formula	space group	functional	result
tetragonal HgSnN2	I-42d, no. 122	MACE-MPA-0 (machine-learned potential)	bulk modulus 111 GPa
monoclinic NiCu2Sn4	C2/m, no. 12	DFT (PBEsol)	computed band gap 0.00 eV